Simulation summary

We ran PW6B95-D3(BJ)//ωB97X-D3(BJ) on the exchange reaction VOCl3(g) + Al(C2H5)3(g) → VO(C2H5)Cl2(g) + Al(C2H5)2Cl(g) (remark: not checked against measurements; a lower saddle may exist; one step's saddle wasn't found in DFT) and found that its transition-state enthalpy at 298 K (relative to the separated reactants, singlet path, step 1 of 2) is -30.9 kJ/mol.
When the gas-phase dissociative electron attachment e⁻ + GeMe3(dmp) → GeMe2(dmp) + CH3⁻ (dmp: 3-dimethylaminopropyl) is calculated with r2SCAN-D4//ωB97X-D3(BJ) (remark: not checked against measurements), the thermochemical threshold energy at 0 K is 3.23 eV.
When the silicon-oxygen pair (Si_Zr–O_i) in monoclinic zirconia (charge +1, spin 1/2, about C1 symmetry, nucleus: O with 1 O at 1.32 Å and 2 Zr at 2.24 to 2.55 Å, 1.32 Å from the atom with the most spin) is calculated with HSE06, the principal ¹⁷O hyperfine value (smallest in size) is 32.0 MHz, the principal ¹⁷O hyperfine value (middle in size) is 36.7 MHz, the principal ¹⁷O hyperfine value (largest in size) is -156 MHz and the core-polarization part of the isotropic ¹⁷O hyperfine coupling is 51.1 MHz.
When the reaction Ti(N(CH3)2)2Cl2(g) + 2 Si3H8(g) → TiSi2(s) + 2 CH3NCH2(g) + 2 SiH3Cl(g) + 2 H2(g) + 2 SiH4(g) is calculated with optB88-vdW//rev-vdW-DF2 (remark: this method missed its lab check, putting depositions too far uphill), the electronic reaction energy is 2.70 eV, the reaction free energy with each gas at 1 bar (200 °C) is -0.43 eV, the reaction free energy with each gas at 1 bar (300 °C) is -0.98 eV and the reaction free energy with each gas at 1 bar (400 °C) is -1.53 eV.
We ran r2SCAN on an H atom (neighbours In at 1.68 Å (which has 3 O); nearest O at 2.36 and 2.58 Å) at an O vacancy with one H 2.4 Å away (charge 0; as H on metal; the missing O was bonded to 2 In and 1 Zn; the metals nearest to the vacant site are In at 1.9 Å, In at 2.3 Å, Zn at 2.4 Å, In at 3.2 Å and Zn at 3.3 Å) in amorphous InGaZnO4 of low density (5.53 g/cm³) (remark: not checked against measurements; a learned potential made the glass; this form is never the stable one in HSE06) and found that its isotropic ¹H hyperfine coupling is 74.8 MHz, its principal ¹H hyperfine value (smallest in size) is 73.5 MHz, its principal ¹H hyperfine value (middle in size) is 73.6 MHz and its principal ¹H hyperfine value (largest in size) is 77.3 MHz.
We ran r2SCAN+rVV10 on rev-vdW-DF2 geometries on an ordered monolayer of the sulfonic acid C4H10O3S (R-SO3H → RSO3* + H*, R = butyl, H* on a surface anion) on uncoated RuO2(110) substrate (3.4 molecules per nm², 2 per cell) (remark: this kind of calculation missed its lab check; r2SCAN+rVV10's magnetism here may be an artefact; such changes were mostly too negative; without spin, though the layer may be magnetic) and found that its change in work function on coating is 0.17 eV.
We ran PBEsol ΔSCF on r2SCAN+rVV10 geometries on a C atom (in C6H18SbSi2Zn; bonded to 3 H and Si; one of 6 alike) of the adsorbed product of the step O-ZnCl* + Sb(SiMe3)3 → O-Zn(Sb(SiMe3)2)* + SiMe3Cl (earlier: ZnCl2 binds at O-H and loses Cl as HCl) on (101)-oriented α-cristobalite SiO2 with a single-silanol surface concentration of 4.9 × 10¹⁴ cm⁻² (coverage 0.61 per nm²) (remark: not checked against measurements; the product may have lower forms; less sure, as electrons probably drifted into a level that the hole pulls down) and found that its core-level C 1s binding-energy shift (relative to C bonded to 3 H and Si in gaseous Sb(SiMe3)3) is 0.11 eV.
We ran HSE06 on the carbon-sulfur pair (C_O–S_O) in beta-gallium oxide (charge +1, spin 1/2, on the O site with 3 Ga at a mean 1.91 Å and the O site with 3 Ga at a mean 1.91 Å, about C1 symmetry, nucleus: Ga with 5 O at 1.92 to 2.09 Å and 1 S at 2.35 Å, 3.32 Å from the atom with the most spin) (remark: this charge is never the stable one) and found that its quadrupole coupling eQVzz/h of ⁶⁹Ga is 7.24 MHz, its field-gradient asymmetry η is 0.87, its net spin on the atom (in its Voronoi cell) is 0.011 electrons, its net s spin on the atom (in its PAW sphere) is 0.003 electrons, its net p spin on the atom (in its PAW sphere) is 0.004 electrons and its net d spin on the atom (in its PAW sphere) is 0.002 electrons.
When one Br atom captured by the Au monovacancy in cubic purple plague (space group #225) (Br next to 8 Al, including the vacancy's formation, Br taken from Br2 gas, removed Au referred to the pure element) is calculated with r2SCAN (remark: not checked against measurements), the solution energy (without zero-point energy) is 2.79 eV and the solution energy (with zero-point energy) is 2.79 eV.
We ran r2SCAN+rVV10 on a Cl atom (in Cl3W; bonded to W) of reacted WCl5 (split into Cl3W (on Si) and 2 × Cl (on Si)) on bare Si(100), with buckled dimers (p(2×2)) (coverage 0.85 per nm²) (remark: other products may be lower) and found that its bond length Cl-W is 2.25 Å and its height above the adsorbate-free surface's top heavy atom is 3.6 Å.
We ran LAK ΔSCF on r2SCAN geometries on an O atom (of a hydroxyl; neighbours Zn at 2.09 Å (which has 4 O), In at 2.19 Å (6 O), In at 2.36 Å (6 O); H at 0.987 Å; 0.99 Å from the defect) at interstitial H (charge -1; as a hydroxyl; nearest metals Zn at 2.5 Å, Ga at 2.7 Å, In at 2.7 Å, Zn at 2.7 Å and In at 2.9 Å) in amorphous mixed oxide of indium, gallium and zinc in the atomic proportions 3:1:1 (remark: a learned potential made the glass; it may ionize in a larger cell; metals trap two of the electrons, and in HSE06 such forms are almost never as stable as charge +1; without the cell's charged background, about 0.2 eV higher per unit of positive charge) and found that its core-level O 1s binding-energy shift (relative to its element's mean in the defect-free film) is 0.47 eV.
We ran PBE0-D3(BJ)/SMD//B3LYP-D4 with no outer waters on the aqueous conversion of [WF(OH)3(H2O)2] (distorted octahedral, triplet) to [WF(OH)3(H2O)] (trigonal bipyramidal, triplet) (balanced by liquid water) (remark: not checked against measurements) and found that its standard Gibbs energy change at 25 °C is -4.2 kJ/mol.
When the SiH2I2* → SiH2I* + I* step on Si-terminated CoSi2(111) at an N,N'-diisopropylacetamidinate (iPr-amd) precoverage of 1.3 nm⁻² (1.49 nm² cell, iPr-amd: N,N'-diisopropylacetamidinate) is calculated with optB88-vdW//rev-vdW-DF2 (remark: the same calculation in rev-vdW-DF2 missed its lab check on clean surfaces' barriers; the clean surface's cell may differ in width; it binds differently on the clean surface), the energy of the transition state less that on the clean surface, both relative to the gas is -0.05 eV.
When the reaction Ga* + 3 F* + 3 Zn(C2H5)2(g) → Ga(C2H5)3(g) + 3 ZnF(C2H5)(g) at the added Ga atom (originally bonded to 6 F) on GaF3(01-12) surface with one added formula unit of GaF3 (2.01 nm² cell) is calculated with ωB97M-V//r2SCAN+rVV10 (remark: r2SCAN+rVV10 missed its lab check on which materials etch), the overall reaction energy per atom removed is 2.01 eV.
When a short-circuited Ag(001)/KNbO3(001)/Ag(001) capacitor with a tetragonal P4mm film (17 cation planes thick, ending in NbO2, fcc Ag strained to fit the film, started as one domain, polarity named as it started, at the interface that the polarization points toward) is calculated with r2SCAN+rVV10 (remark: not checked against measurements; the film split into two opposed domains, so its polarization and field are only means), the areal density of contacts from the film's O to the electrode's Ag is 12.7 per nm², the shortest length of contacts from the film's O to the electrode's Ag is 2.47 Å, the mean length of contacts from the film's O to the electrode's Ag is 2.47 Å, the areal density of contacts from the film's Nb to the electrode's Ag is 25.4 per nm², the shortest length of contacts from the film's Nb to the electrode's Ag is 3.36 Å and the mean length of contacts from the film's Nb to the electrode's Ag is 3.36 Å.
When polar orthorhombic (Pca21) Hf0.5Zr0.5O2 with Y on 3.12% of the cation sites and P on 3.12% of the cation sites (stress-free, one quasi-random Hf15Zr15YPO64 cell) is calculated with LDA (remark: not checked against measurements), the Hill bulk modulus is 216 GPa and the Hill shear modulus is 103 GPa.
When c-SrTiO3:H (Pm-3m) with H_O on 2.08% of O sites, 1.0×10²¹ cm⁻³ (periodic array of neutral dopants, at the undoped r2SCAN lattice, no spin-orbit coupling) is calculated with LAK on r2SCAN geometries (remark: not checked against measurements), the dopant scattering potential for electrons (rms matrix element times cell volume, between states 0.80 Å⁻¹ apart and 0.09 eV from the band edge) is 2 eV Å³.
When an interface-adjacent O vacancy for o-Hf0.5Zr0.5O2(100) on a-Al2O3 (2.3 Å into the amorphous Al2O3 from interface 1, at a site bonded to 3 Al, Fermi level at the VBM of orthorhombic Hf0.5Zr0.5O2, against O2 molecules) is calculated with HISS (remark: one site in one model; not checked against measurements), the formation energy (charge +1) is 2.69 eV and the formation energy (charge 0) is 7.02 eV.
We ran RPBE on r2SCAN geometries on vacancy-mediated platinum diffusion in orthorhombic iridium monosilicide (space group #62) (on Ir's site, paired with a vacancy of Ir, axes b < a < c) (remark: the same calculation in r2SCAN missed its lab check; an upper bound) and found that its activation energy of diffusion at a fixed vacancy concentration is 2.74 eV.
When an O atom (neighbours Ga at 1.82 Å (which has 4 O), Zn at 1.93 Å (4 O), In at 2.04 Å (5 O)) in amorphous mixed oxide of indium, gallium and zinc in the atomic proportions 1:1:2 (defect-free, quenched sample 5, 1 eV broadening, energy scale calibrated to ZnO's measured peak) is calculated with r2SCAN with a full core hole (remark: such values missed their lab check; a learned potential made the glass), the onset of the O K-edge absorption (where the cross-section reaches 0.25 Mb) is 531.97 eV, the centroid of the O K-edge absorption (over 528 to 548 eV) is 538.82 eV, the peak energy of the O K-edge absorption (1st of 3 peaks) is 534.5 eV, the peak energy of the O K-edge absorption (2nd of 3 peaks) is 536.9 eV and the peak energy of the O K-edge absorption (3rd of 3 peaks) is 540.9 eV.
We ran HSE06 on Ta on Ga's site in zinc-blende GaP (space group F-43m) (charge 0, spin 1, about Td symmetry, nucleus: P with 4 Ga at 2.35 to 2.36 Å, 5.96 Å from the atom with the most spin, mean of 12 alike) (remark: the isotropic part lacks core polarization) and found that its isotropic ³¹P hyperfine coupling a is 5.37 MHz and its axial ³¹P hyperfine coupling b (A∥ = a + 2b) is 0.67 MHz.
We ran ωB97X-D3(BJ) on an intermediate of the gas-phase ligand exchange Cu(acac)2 + Al(C2H5)3 → Cu(C2H5)(acac) + Al(C2H5)2(acac) (doublet, with both the old and the new bonds; acac: acetylacetonate) and found that its Cu-O distance (bond that the reaction breaks) is 2.00 Å, its Cu-O Mayer bond order (bond that the reaction breaks) is 0.60, its Al-C distance (bond that the reaction breaks) is 2.13 Å, its Al-C Mayer bond order (bond that the reaction breaks) is 0.56, its Cu-C distance (bond that the reaction forms) is 2.15 Å and its Cu-C Mayer bond order (bond that the reaction forms) is 0.57.
We ran r2SCAN+rVV10 on a shorted capacitor of wurtzite GaN (0001) between SrO-ended SrNbO3(001) electrodes (8 cation planes thick, cubic perovskite SrNbO3 strained to fit the film, abrupt single-domain model) (remark: not checked against measurements) and found that its lower principal strain of the electrode to fit the film (positive if tensile) is -3.2 % and its higher principal strain of the electrode to fit the film (positive if tensile) is 0.6 %.
We ran DD-RSH-CAM on an interstitial ruthenium atom in rutile germanium dioxide (remark: a lower state may be missing; this method missed its lab check on levels) and found that its emission width at 300 K (hole capture at charge +2) is 0.74 eV.